{"compound": "Cu(111) (clean surface)", "system": "C atom (in CH3; bonded to 3 H, and to 3 Cu of the surface) of the adsorbed product of the step NMe2* → NMe* + CH3* (earlier: NMe2 is adsorbed alone), θ = 1.14 nm⁻²", "method": "r2SCAN ΔSCF on r2SCAN+rVV10 geometries", "remark": "not checked against measurements; the product may have lower forms", "core-level C 1s binding-energy shift (relative to C bonded to 3 H and N in gaseous HNMe2, after adding the adsorbate-free surface's work function) [eV]": -2.87, "initial-state part of the C 1s shift (relative to C bonded to 3 H and N in gaseous HNMe2, after adding the adsorbate-free surface's work function) [eV]": 0.87, "final-state (screening) part of the C 1s shift (relative to C bonded to 3 H and N in gaseous HNMe2, after adding the adsorbate-free surface's work function) [eV]": -3.74}
{"compound": "antipolar o-Hf₀.₅Zr₀.₅O₂ (Pbca) with 6.25% of cation sites occupied by Sc and 3.12% by W", "system": "σ = 0, single SQS configuration, Zr₁₅Hf₁₄Sc₂WO₆₄", "method": "r2SCAN", "remark": "not checked against measurements", "energy referenced to the polar Pca21 structure [meV per formula unit]": -9.8}
{"compound": "indium gallium oxide (amorphous, 1 In per 5 Ga)", "system": "H on metal at an O vacancy holding two H (charge 0)", "method": "r2SCAN", "remark": "such values missed their lab check, which had only other elements; a learned potential made the glass; some sites include a lasting rearrangement of the glass", "⟨abs(C_Q)⟩ of ²H over 4 sites bonded to 1 In and 1 Ga [MHz]": 0.064}
{"compound": "Si vacancy with added H near the interface of SiO2 on 4H-SiC(11-20)", "system": "site 2.3 Å into 4H-SiC from slab interface 1", "method": "HSE06", "remark": "one site in one model; the passivant doesn't stay bonded at the defect; the defect moves or rebonds away from this site; its rebonding leaves an atom further out short of a bond; its depth differs with its charge", "net spin moment, q = +2 [μB]": 1, "nearest-neighbor distance of the H atom, to O, charge state +2 [Å]": 0.961, "Q(H) from IAO analysis, charge state +2 [e]": 0.42, "largest atomic Hirshfeld spin population, on C, charge state +2 [μB]": 0.61}
{"compound": "bare monoclinic ZrO2(-111)", "system": "ordered monolayer of C6H6O (R-OH → RO* + H*, R = phenyl, H* on a surface anion), 4.51 molecules per nm², 2 per cell", "method": "r2SCAN+rVV10 on rev-vdW-DF2 geometries", "remark": "not checked against measurements", "reaction energy per molecule relative to the uncoated surface and gas-phase molecules (negative = favorable) [eV]": -1.70}
{"compound": "α-cristobalite SiO2(101) with 4.9 single silanols per nm²", "system": "band of the O-H stretch of weakly hydrogen-bonded OH bonded to Si (the 2nd highest in wavenumber of 3 such; 2 modes per cell) at the reacting site after the step O-H* + HfCp2Cl2 → O-Hf(C5H5)2Cl* + HCl, 1.6 nm² cell", "method": "PBEsol", "remark": "not checked against measurements; the product may have lower forms", "per-cell infrared absorption intensity for light polarized normal to the surface [km/mol]": 16}
{"compound": "Bi-doped Σ13 (431)[1̄11] symmetric tilt grain boundary in bcc Mo", "system": "solute at its minimum-energy site, area per solute 1.01 nm²", "method": "r2SCAN", "nearest Mo neighbour distance from the Bi solute [Å]": 2.79, "q_Bader of the Bi solute [e]": -0.25, "volume of the Voronoi polyhedron around the Bi solute [Å³]": 19.3}
{"compound": "VSi2", "space_group": "P6222", "system": "He trapped at a vacancy of Si, He next to 7 Si and 5 V", "method": "r2SCAN", "remark": "rough, from a coarse k-mesh", "V_rel [Å³]": 2.2}
{"compound": "an interstitial O2 molecule in amorphous Ga-Zn oxide (Ga:Zn = 1:1)", "system": "Fermi level at the conduction band minimum, against O2 gas", "method": "DD-PBE0", "remark": "a learned potential made the glass; not checked against measurements, and a related check on crystals missed; without dispersion", "SD of E_f over sites next to voids (q = 0) [eV]": 0.27, "SD of E_f over sites next to voids (q = -1) [eV]": 0.45, "SD of E_f over sites next to voids (q = -2) [eV]": 0.35}
{"compound": "SiH₃Cl* → SiH₂Cl* + H* on Ni/Si-terminated NiSi(111) with 1.3 iPr-amd per nm²", "system": "1.54 nm² cell, iPr-amd: N,N'-diisopropylacetamidinate", "method": "harmonic transition-state theory on r2SCAN+rVV10//rev-vdW-DF2", "remark": "the same calculation in rev-vdW-DF2 missed its lab check on clean surfaces' barriers; an adsorbed state may be short-lived; getting through the layer probably has a higher barrier; no saddle, as the path falls straight to the products", "log10 k_f(200 °C) in s⁻¹": 12.6, "log10 k_f(300 °C) in s⁻¹": 12.4, "log10 k_f(400 °C) in s⁻¹": 12.2}
{"compound": "TiSi₂O₆ with an amorphous structure", "system": "one H2O molecule, static, min.-energy site, 1 cell, d(center–nearest atom) = 2.14 Å in pristine glass, min. contact d(O···Ti) = 2.24 Å", "method": "r2SCAN+rVV10", "remark": "a learned potential made the glass; bonds of the glass change", "ω_harm of the guest (highest mode, fixed host) [cm⁻¹]": 3790, "2nd largest harmonic wavenumber of the guest species with the host immobilized [cm⁻¹]": 3680, "rigid-host harmonic frequency ω of guest mode 3 (in descending order of frequency) [cm⁻¹]": 1570, "harmonic wavenumber ν̃ of the 4th highest guest mode in a rigid glass matrix [cm⁻¹]": 520, "harmonic wavenumber ν̃ of the 5th highest guest mode in a rigid glass matrix [cm⁻¹]": 440, "harmonic wavenumber ν̃ of the 6th highest guest mode in a rigid glass matrix [cm⁻¹]": 390}
{"compound": "bilayer of GaSe-type GaInS2 (S-Ga-In-S from the bottom) on HfSe2 in AbC CbbC stacking", "system": "stacking sequence read from the bottom up, capital letters denote anions, lattice-matched by strain", "method": "HSE06-D3(BJ) on r2SCAN+rVV10 geometries", "remark": "not checked against measurements; sensitive to the layer spacing, which this method didn't relax", "energy relative to AbC AccA stacking [meV per unit cell]": 112.90}
{"compound": "Si2N2O", "space_group": "Cmc21", "system": "Sc on Si's site, charge +1, spin 1, about C1 symmetry, nucleus: Sc with 1 O at 1.85 Å and 4 N at 1.97 to 2.87 Å, part of the defect, 2.17 Å from the atom with the most spin", "method": "HSE06", "remark": "not checked against measurements; the sign means little, as η is near 1", "⁴⁵Sc quadrupolar coupling constant C_Q [MHz]": 50.3, "asymmetry parameter of the electric-field-gradient (EFG) tensor": 0.91}
{"compound": "ordered ZnSe₀.₂₅S₀.₇₅", "space_group": "No. 215", "system": "Sn substituting for Zn, chemically ordered alloy", "method": "HSE06", "nearest-neighbour distance d_NN of Sn (neighbour: S), charge +2 [Å]": 2.43, "Sn dopant offset from the lattice site at q = +2 [Å]": 0.05, "nearest-neighbour distance d_NN of Sn (neighbour: S), charge +1 [Å]": 2.56, "Sn dopant offset from the lattice site at q = +1 [Å]": 0.12, "nearest-neighbour distance d_NN of Sn (neighbour: S), charge 0 [Å]": 2.66, "Sn dopant offset from the lattice site at q = 0 [Å]": 0.53}
{"compound": "uncovered Rh(111) surface", "system": "reaction W(CO)6 → W(CO)5* + CO* (dissociative adsorption), periodic surface cell, 0.99 nm²", "method": "r2SCAN+rVV10", "remark": "not checked against measurements; r2SCAN+rVV10's magnetism here may be an artefact", "adsorption energy prior to reaction, negative for binding [eV]": -3.34, "energy of reaction, from isolated reactants to product [eV]": -4.29}
{"compound": "Hf₀.₅Zr₀.₅O₂/SiO₂/Si(001)", "system": "Si atom (bonded to 3 Si at 2.39 to 2.44 Å; 0.0 Å from the defect's centre; 0.2 Å into the Si from the Si/SiO2 interface at the channel's upper face) at a Si dangling bond (backed by three Si) (charge -1; 0.2 Å into the Si from the Si/SiO2 interface at the channel's upper face) in a stack", "method": "r2SCAN ΔSCF on HSE06 geometries", "remark": "atoms' shifts narrowly missed their lab check; one small model of the interface; the frozen core made Si's shifts 12% too large in test molecules", "XPS binding-energy shift of Si 2p from the same atom's defect-free value [eV]": -1.47}
{"compound": "GaN (P63mc) with Hf on 1.39% of the Ga sites (6.1×10²⁰ cm⁻³)", "system": "periodic array of neutral dopants, at the undoped r2SCAN lattice, no spin-orbit coupling", "method": "TASK on r2SCAN geometries", "remark": "the same calculation in HSE06 missed its lab check", "calculated Δ(E_C − E_V) on doping for the host-like band edges [eV]": 0.026}
{"compound": "indium zinc oxide (amorphous, 1 In per 5 Zn)", "system": "O atom (bonded to 1 In and 3 Zn; 3.05 Å from the defect) at an O vacancy (charge +2; the missing O was bonded to 4 Zn; nearest metals Zn at 2.1 Å, Zn at 2.4 Å, Zn at 2.5 Å, Zn at 3.1 Å and Zn at 3.2 Å)", "method": "LAK on r2SCAN geometries", "remark": "such values missed their lab check; a learned potential made the glass; includes a lasting rearrangement of the glass", "¹⁷O NMR quadrupolar coupling parameter C_Q [MHz]": -2.87}
{"compound": "the reaction HfH(NH2)CpCl2* → HfHCpCl2* + NH2* on Hf/N-terminated HfN(100)", "method": "optB88-vdW//rev-vdW-DF2", "remark": "the same calculation in rev-vdW-DF2 missed its lab check", "barrier height from the adsorbed reactant to the transition state [eV]": 0.76}
{"compound": "CoCl₂(101̄4) carrying one additional CoCl₂ formula unit", "system": "reaction Co(NMe2)2* → Co(NMe2)2(g) at the added Co atom (originally bonded to 4 Cl), 1.49 nm^2 surface supercell", "method": "r2SCAN+rVV10", "remark": "not checked against measurements", "E_des(etch product) [eV]": 2.75}
{"compound": "elementary step Si₂Cl₆(ads) → SiCl₂SiCl₃(ads) + Cl(ads) on CH₂CHCH₂-precovered (1.9 nm⁻²) δ-Ni₂Si(100) with Ni termination, indexed in the b < a < c setting", "system": "cell cross-section 1.05 nm^2", "method": "r2SCAN+rVV10//rev-vdW-DF2", "remark": "the same calculation in rev-vdW-DF2 missed its lab check on clean surfaces' barriers; the saddle is mainly another motion than the bond's breaking", "barrier height from the adsorbed reactant to the transition state [eV]": 0.27}
{"compound": "WC", "space_group": "No. 187", "system": "Bi diffusion by exchange with a vacancy, substitutional on the W site, paired with V_W", "method": "r2SCAN", "remark": "this method missed its lab check", "activation energy for diffusion with a frozen-in vacancy concentration [eV]": 3.25}
{"compound": "pristine α-Al₂O₃(11̄02)", "system": "etch step CHF3(g) → CHF2 (on 1 Al and 1 O) + F (on 1 Al) (CHF3 breaking its C-F bond), supercell cross-section 1.22 nm²", "method": "rev-vdW-DF2//r2SCAN+rVV10", "remark": "not checked against measurements", "ΔE‡ relative to the adsorbed reactants [eV]": 1.30, "E_TS (relative to separated reactants) [eV]": 0.68, "ΔE‡_rev [eV]": 2.40, "E_a,overall (largest value of later-state energy minus earlier-state energy) [eV]": 1.30}
{"compound": "4H-SiC", "system": "C self-interstitial adjacent to Al substituting for Si, 4H, q = +3, Si site (4 × C at 1.88–1.89 Å)", "method": "r2SCAN", "remark": "such values missed their lab check", "initial-state C 1s core-level binding energy shift relative to the pristine crystal for an atom 1.0 Å from the defect center [eV]": 4.99, "initial-state C 1s core-level binding energy shift relative to the pristine crystal for an atom 1.4 Å from the defect center [eV]": 3.27, "initial-state C 1s core-level binding energy shift relative to the pristine crystal for an atom 2.0 Å from the defect center [eV]": 3.30, "initial-state C 1s core-level binding-energy shift relative to the perfect crystal, averaged over 2 atoms 2.2 Å from the defect center [eV]": 0.53, "initial-state C 1s core-level binding energy shift relative to the pristine crystal for an atom 3.0 Å from the defect center [eV]": 2.19, "initial-state C 1s core-level binding-energy shift relative to the perfect crystal, averaged over 2 atoms 3.5 Å from the defect center [eV]": 1.10}
{"compound": "ordered Hf₀.₅Zr₀.₅O₂", "space_group": "No. 7", "system": "Y substituting for Zr, polar orthorhombic phase, Hf and Zr in alternate (001) planes, charge +1, spin 1, about C1 symmetry, nucleus: Zr with 7 O at 2.08 to 2.19 Å, 2.13 Å from the atom with the most spin", "method": "HSE06", "remark": "a lower, rearranged state exists; the isotropic part is numerically unsure by about 3 MHz; the isotropic part lacks core polarization", "⁹¹Zr isotropic hyperfine coupling constant [MHz]": 8.22}
{"compound": "amorphous In-Ga-Zn oxide (In:Ga:Zn = 2:1:3)", "system": "O atom (of a hydroxyl; neighbours Ga at 1.98 Å (which has 4 O), Zn at 2.25 Å (5 O), In at 2.29 Å (6 O); H at 0.975 Å; 0.97 Å from the defect) at interstitial H (charge +1; as a hydroxyl; nearest metals Ga at 2.4 Å, Zn at 2.6 Å, Zn at 2.7 Å, In at 2.7 Å and Ga at 3.0 Å)", "method": "HSE06 on r2SCAN geometries", "remark": "such values missed their lab check; a learned potential made the glass", "¹⁷O NMR quadrupolar coupling parameter C_Q [MHz]": -6.18, "EFG tensor asymmetry": 0.74}
{"compound": "NbSi₂", "space_group": "No. 180", "system": "Pt diffusion by exchange with a vacancy, substitutional on the Nb site, paired with V_Nb", "method": "r2SCAN", "Bader charge on Pt in the most stable configuration [e]": -1.16, "magnetic moment of the platinum atom in the minimum-energy configuration [μB]": 0, "ΔV_rel (ground state) [Å³]": -7.1, "shortest Pt–Si interatomic distance in the most stable configuration [Å]": 2.56, "shortest Pt–Nb interatomic distance in the most stable configuration [Å]": 3.20}
{"compound": "Cl-terminated Si(100)-(2×1) (one Cl per dimer atom)", "system": "C atom (in CH4Al; bonded to 3 H and Al) of reacted AlHMe2 (split into CH4AlCl (with Cl from the slab, on Cl) and CH3 (on Si)), θ = 0.85 nm⁻²", "method": "PBEsol ΔSCF on r2SCAN+rVV10 geometries", "remark": "not checked against measurements; other products may be lower", "core-level C 1s binding-energy shift (relative to C bonded to 3 H and Al in gaseous AlHMe2) [eV]": -1.27}
{"compound": "cleavage of AlHCl* into AlCl* and H* on Al/Cu-terminated η2-CuAl(001) (setting with b shortest and a longest)", "method": "optB88-vdW//rev-vdW-DF2", "remark": "the same calculation in rev-vdW-DF2 missed its lab check", "barrier height from the adsorbed reactant to the transition state [eV]": 0.78}
{"compound": "ordered Ga₀.₇₅Al₀.₂₅P", "space_group": "No. 215", "system": "Zr substituting for Al, ordered alloy, chemical potentials referenced to the elemental phases", "method": "HSE06", "remark": "a hybrid suits this metal reservoir poorly; not checked against measurements", "defect formation energy E^f for a mid-gap Fermi level [eV]": 1.11, "lowest-formation-energy charge state at midgap [e]": 1, "formation energy at the VBM for charge state +1 [eV]": -0.04, "formation energy at the VBM for charge state 0 [eV]": 1.39, "formation energy at the VBM for charge state -1 [eV]": 3.50}
{"compound": "reaction Co(acac)2* → Co(CH3C(O)CHC(CH2)O)(acac)* + H* on Co/Si-terminated CoSi(100) precovered with 2.6 N(CH3)2 per nm²", "system": "1.56 nm² cell, acac: acetylacetonate", "method": "RPBE//rev-vdW-DF2", "remark": "the reactant is unbound in this method, so this means little", "barrier height from the adsorbed reactant to the transition state [eV]": 1.52}
{"compound": "threefold-coordinated As with a dangling bond (bonded to one Al, one Ga and one In) near the interface of Al₂O₃ on As-terminated (001) In₀.₅Ga₀.₅As", "system": "1.0 Å into the In0.5Ga0.5As from interface 2, the lower As-terminated (001) face of In0.5Ga0.5As against Al2O3, total charge 0, reaction: As-H + HCl → As-Cl + H2", "method": "r2SCAN", "remark": "one path at one site in one model; an end point may not be fully relaxed; more than one step, with one saddle converged; the path dips below its end; only H's modes are counted, with one too many at the saddle; not checked against measurements", "ZPE correction to E_a,fwd with ordinary hydrogen (protium) [eV]": -0.009, "ZPE correction to the forward barrier (D) [eV]": -0.007, "zero-point contribution to the barrier of the back reaction with hydrogen [eV]": -0.007, "ZPE(transition state) − ZPE(final state) for deuterium [eV]": -0.005, "ZPE correction to the reaction energy (H) [eV]": -0.003, "reaction-energy shift from zero-point motion for ²H [eV]": -0.002}